PET-OMat-S (machine-learned potential) gives Ga3Ta2 (P4/m, #83) a G_Hill of 60.22 GPa, a VRH Young's modulus of 157.4 GPa, an elastic stiffness c11 of 216.2 GPa, an elastic stiffness c12 of 96.96 GPa, an elastic stiffness c13 of 94.01 GPa and an elastic stiffness c33 of 220.2 GPa. MACE-MPA-0 (machine-learned potential) gives Ga2In2PSb3 (Amm2, #38) a G_Hill of 21.07 GPa, a VRH Young's modulus of 55.09 GPa, a maximum zone-centre phonon frequency ω_max of the modelled cell of 288.2 cm-1, a mixing enthalpy with respect to Amm2 Ga4PSb3 and Amm2 In4PSb3 of 6.743 meV per atom, a Poisson's ratio νH in the Hill approximation of 0.307 and a theoretical Vickers hardness (Hv, empirical model) of 3.182 GPa. MACE-MPA-0 (machine-learned potential) predicts that Ni2TaCo6Al3 (Pmm2) has a G_Hill of 65.39 GPa, a VRH Young's modulus of 174.9 GPa and a maximum zone-centre phonon frequency ω_max of the modelled cell of 334.6 cm-1. PET-OMat-S (machine-learned potential) predicts that Ge4Ni7PdSi4 (Pm, #6) has a G_Hill of 54.32 GPa and a VRH Young's modulus of 144.8 GPa. EAM (force field) gives FeCo2Pd3 (Cm) a G_Hill of 47.15 GPa, a VRH Young's modulus of 129.8 GPa, a maximum zone-centre phonon frequency ω_max of the modelled cell of 249.9 cm-1, a mixing enthalpy with respect to Cm FeCo5 and Cm FePd5 of 32.25 meV per atom, a Poisson's ratio νH in the Hill approximation of 0.376 and a vL (polycrystal) of 4.794 km/s. DFT (PBE) gives CCaO2Sc2 (I4/mmm, #139) a G_Hill of 47.54 GPa, a VRH Young's modulus of 125.4 GPa, an elastic stiffness c11 of 162.9 GPa, an elastic stiffness c12 of 117.3 GPa and an elastic stiffness c13 of 74.42 GPa. PET-MAD-S 1.6 (machine-learned potential) predicts that zinc-blende InN has a G_Hill of 52.99 GPa, a VRH Young's modulus of 141.0 GPa, an elastic stiffness c11 of 174.2 GPa, an elastic stiffness c12 of 120.6 GPa, an elastic stiffness c44 of 83.40 GPa and a Poisson's ratio νH in the Hill approximation of 0.330. DFT (PBEsol) predicts that Ge4TeS3 (R3m) has a G_Hill of 21.10 GPa, a VRH Young's modulus of 52.68 GPa, an elastic stiffness c11 of 67.79 GPa, an elastic stiffness c12 of 12.48 GPa, an elastic stiffness c13 of 26.81 GPa and an elastic stiffness c33 of 47.13 GPa.